Computed values

Compound & Case & Functional & Remark & Result \\
\hline
wurtzite AlN, 180° DW, (10-10) wall plane, V_N at the wall & zigzag IDB*, defect charge +1 e, 1 defect/93 Å² of domain wall & r²SCAN+rVV10 & not checked against measurements; uncorrected for its images' field, which can attract the wall & energy of attraction between the defect and the domain wall (negative if they repel) 0.226 eV; absolute energy difference between the two domains 0.000 eV \\
Al vacancy complexed with substitutional O on the N site at the 180° (21-30) domain wall in wurtzite AlN & IDB* wall with one kink per 2.5 unit cells, moving by kink propagation, q = -2, defect sites (0.333, 0.667, 0) and (-0.333, 0.333, 0) in the non-polar parent cell, wall area per defect 82 Å² & HSE06 on r²SCAN+rVV10 geometries & not checked against measurements; uncorrected for its images' field, which can attract the wall & energy of attraction between the defect and the domain wall (negative if they repel) 0.573 eV; absolute energy difference between the two domains 0.000 eV \\
polar orthorhombic Pca2₁ HfO2 with a proton bound to O at the 180° domain wall on (010) & no sign change of the tetragonal X_2⁻ mode, polar layers in register, net charge +1, defect at fractional position (0.25, 0.75, 0.25) of the nonpolar parent, O site with CN = 3, wall area 53 Å² per defect & r²SCAN+rVV10 & not checked against measurements; the proton changes its anion as the wall passes; a lower form on the path isn't counted; uncorrected for its images' field, which can attract the wall & energy of attraction between the defect and the domain wall (negative if they repel) -0.009 eV \\
substitutional La on the Hf site with a paired O vacancy at the 180° domain boundary on the (100) plane in polar Pca2₁ HfO2 & with the tetragonal pattern reversed and the polar layers in register, charge +1, defect at (0, 0, 0) and (0.25, -0.25, 0.25) of the non-polar parent's cell, 3-fold O site, one defect per 51 Å² of wall & HSE06 on r²SCAN+rVV10 geometries & not checked against measurements; the defect's form is only metastable; the wall slides freely from some places; uncorrected for its images' field, which can attract the wall & energy of attraction between the defect and the domain wall (negative if they repel) 1.602 eV \\